First-principles data

Within optB88-vdW, IrPt2Cu [Pmmm] is found to have a density of states N(E) averaged over approximately EF ± 0.2 eV of 1.175 states/eV per atom and an avg. Fermi velocity vF of 2.679 10⁵ m/s.

Within PBEsol, Pb2TiNbO6 [P4/mmm] is found to have a density of states N(E) averaged over approximately EF ± 0.2 eV of 0.242 states/eV per atom, a G_VRH of 76.97 GPa, a modulus of elasticity (Hill average) of 203.6 GPa, a C11 of 344.1 GPa, a C12 of 116.7 GPa and a C13 of 115.7 GPa.

Within r2SCAN, IrPdCuGa [F-43m] (at 5 GPa) is found to have a density of states N(E) averaged over approximately EF ± 0.2 eV of 0.329 states/eV per atom and an avg. Fermi velocity vF of 6.002 10⁵ m/s.

Within PBEsol+SOC, AgMgSn [I4mm] (remark: doubtful) is found to have a density of states N(E) averaged over approximately EF ± 0.2 eV of 0.366 states/eV per atom and an avg. Fermi velocity vF of 10.29 10⁵ m/s.

Ca2AuPd [P4/mmm] was studied in r2SCAN, where its density of states N(E) averaged over approximately EF ± 0.2 eV equals 0.440 states/eV per atom, its avg. Fermi velocity vF equals 6.883 10⁵ m/s, its G_VRH equals 25.82 GPa, its modulus of elasticity (Hill average) equals 67.45 GPa, its C11 equals 92.68 GPa and its C12 equals 37.53 GPa.

Within WC, BaMgZn2 [Amm2] is found to have a density of states N(E) averaged over approximately EF ± 0.2 eV of 0.559 states/eV per atom and an avg. Fermi velocity vF of 5.075 10⁵ m/s.

NbZr2C [Cmcm] (+3% biaxial strain in the (010) plane, other dimensions held) was studied in r2SCAN, where its density of states N(E) averaged over approximately EF ± 0.2 eV equals 0.885 states/eV per atom, its strain energy equals 30.75 meV atom⁻¹ and its mean in-plane stress σ∥ (positive = tensile) equals 9.148 GPa.

Within r2SCAN, HfWIn4 [F-43m] is found to have a density of states N(E) averaged over approximately EF ± 0.2 eV of 0.781 states/eV per atom.

Within LDA, HfMnAu4 [P4/mmm] is found to have a density of states N(E) averaged over approximately EF ± 0.2 eV of 0.428 states/eV per atom, a spin polarization near EF of 18.49 % and a max. atomic spin moment ms of 3.769 Bohr magnetons.

Within HSE06, WFeCoSi [F-43m] (on the lattice of NbFeCoSi) is found to have a density of states N(E) averaged over approximately EF ± 0.2 eV of 0.315 states/eV per atom, a spin polarization near EF of 82.66 % and a max. atomic spin moment ms of 1.892 Bohr magnetons.

ordered Ti1.5Zr0.5CAs [P3m1] was studied in PBEsol (remark: doubtful: the average over energy may be far from the value at the Fermi level itself, and can even change the other way), where its density of states N(E) averaged over approximately EF ± 0.2 eV equals 0.600 states/eV per atom.

Within r2SCAN, PtFe2 [Fm-3m] is found to have a density of states N(E) averaged over approximately EF ± 0.2 eV of 0.755 states/eV per atom, an avg. Fermi velocity vF of 3.419 10⁵ m/s, a spin polarization near EF of -68.90 % and a max. atomic spin moment ms of 3.390 Bohr magnetons.

Within PBEsol, ScZr4TiSi4 [P4/m] is found to have a density of states N(E) averaged over approximately EF ± 0.2 eV of 0.976 states/eV per atom, a G_VRH of 89.89 GPa, a modulus of elasticity (Hill average) of 221.1 GPa, a C11 of 252.4 GPa, a C12 of 74.31 GPa and a C13 of 94.25 GPa.

CoPd2Ni [P4/mmm] was studied in HSE06 (remark: doubtful: it relaxed to a cell whose proportions differ from the given one's by over 8%), where its density of states N(E) averaged over approximately EF ± 0.2 eV equals 0.376 states/eV per atom, its spin polarization near EF equals -53.36 % and its max. atomic spin moment ms equals 2.270 Bohr magnetons.

CrB-type YGe (-1.6% biaxial strain in the (001) plane) was studied in LDA, where its density of states N(E) averaged over approximately EF ± 0.2 eV equals 0.515 states/eV per atom, its avg. Fermi velocity vF equals 4.440 10⁵ m/s, its strain energy equals 7.447 meV atom⁻¹ and its mean in-plane stress σ∥ (positive = tensile) equals -3.341 GPa.

Within r2SCAN+D3(BJ), Pt2Pd2Mg [Immm] is found to have a density of states N(E) averaged over approximately EF ± 0.2 eV of 0.874 states/eV per atom.